DFT results

1. amorphous SiO2 with 4.1 OH per nm², reaction O-H* + O-AlCl2* → (O)2AlCl* + HCl (later ligand exchange; following O-H* + AlCl3 → O-AlCl2* + HCl; the grafted Al is bonded to one O and one OH of the surface), 1.45 nm² cell: rev-vdW-DF2//r2SCAN+rVV10 (remark: not checked against measurements; one patch of a glass that a learned potential made; other bonds change too) reaction energy including product desorption 1.70 eV, surface reaction energy excluding product desorption 0.91 eV, desorption energy of the gas-phase product 0.80 eV
2. cyclo[C(CH₂CH₃)(SiI)CHCHCHCH]* → cyclo[C(CH₂CH₃)(Si)CHCHCHCH]* + I* on Ni/Si-terminated NiSi(111): rev-vdW-DF2 (remark: the saddle has no imaginary mode on a rigid slab; the surface itself rearranges; the barrier may be too low, as DFT didn't follow the whole path) transition-state Si–I bond length for the bond being broken 3.29 angstrom, q_Bader(ads) at the TS -1.10 e, ZPE correction to the forward barrier 0.00 eV
3. gas-phase fragmentation of the MoH₂F₃⁻ anion to MoHF₃⁻ and atomic hydrogen: ωB97M-V//ωB97X-D3(BJ) (remark: not checked against measurements) E_diss at 0 K 2.45 eV
4. cubic gallium arsenide, F_As, Q = +1, S = 1/2, point group ~Cs: r2SCAN on HSE06 geometries (remark: this charge is never the stable one) total arsenic spin population 0.29 electrons, total fluorine spin population 0.08 electrons, total gallium spin population 0.64 electrons
5. surface reaction cyclo[C(C(CH₂)₂)CHCHC(CH₃)CHCH](a) → cyclo[C(C(CH₂)₂)CCHC(CH₃)CHCH](a) + H(a) on the Ru(10-15) facet: harmonic transition-state theory on optB88-vdW//rev-vdW-DF2 (remark: the same calculation in rev-vdW-DF2 missed its lab check on barriers) lg(k_fwd/s⁻¹) at 200 °C 5.8, lg(k_fwd/s⁻¹) at 300 °C 7.0, lg(k_fwd/s⁻¹) at 400 °C 7.8, log10(k_rev/s⁻¹) at 300 °C, per site at unit coverages 6.0
6. zircon-type ZrSiO₄, V_O, charge -1, spin 1/2, about Cs symmetry, nucleus: Zr with 7 O at 2.21 to 2.37 Å, with the most spin: HSE06 hybrid DFT (remark: hardly checked against measurements for such a metal; much of the isotropic part may be the PAW potential's error; the isotropic part is numerically unsure by about 3 MHz; the orbital term is left out, and may be large; the isotropic part lacks core polarization) ⁹¹Zr Fermi contact term A_iso 137 MHz
7. bare Cu(100) surface, inhibitor layer of aniline (bound by aniline → C6H6N* + ½ H2), supercell area of 1.01 nm²: r2SCAN+rVV10 (remark: this method missed its lab check on layers' densities and losses) saturation coverage θ_sat (filled until no sites remain or further molecules gain over 0.6 eV less than the first) 3.9 molecules per nm²
8. IrO2 (space group P42/mnm), Ru migration by the vacancy mechanism, on Ir's site, paired with a vacancy of Ir: PBEsol on r2SCAN geometries (remark: not checked against measurements; a lower path may be missing; activation energies built on it missed their lab check) activation energy for migration in three dimensions 4.50 eV, highest saddle-point energy for solute jumps, relative to the most stable solute–vacancy pair 4.20 eV
9. Al₅Mo intermetallic (space group R-3c), Alᵢ: PBEsol + dilute-defect thermodynamics (remark: not checked against measurements; a host atom left its site as it relaxed; may depend on the cell's size) E_f,eff (low T, stoichiometric composition) 4.52 eV
10. neutral Te atom interacting with a neutral Re atom in vacuum, lowest state found, referenced to the free atoms: scalar-relativistic Hartree-Fock (remark: not checked against measurements) interaction energy ΔE_int at 0.9 Å 490.5 eV, interaction energy ΔE_int at 1 Å 315.0 eV
11. wurtzite aluminum nitride (space group P6₃mc), O_N-V_Al pair, charge -1, spin 1/2, about C1 symmetry, nucleus: Al with 4 N at 1.87 to 1.89 Å, 1.88 Å from the atom with the most spin: DD-PBE0 on HSE06 geometries Voronoi atomic spin population ρ 0.003 electrons
12. CH₂-bridged OSG (SiCOH) with CH₂ at 25% of the bridging sites (modeled as Si₃₂C₁₆O₄₈H₃₂), one Xe atom, at the minimum-energy site of one simulation cell, centre 2.97 Å from the closest atom of the guest-free glass, closest contact Xe···H = 3.07 Å: PBE0-D3(BJ) on r2SCAN+rVV10 geometries (remark: not checked against measurements; the glass is a bond-switching model) energy of solution from the gas phase (negative if energetically favourable) -0.40 eV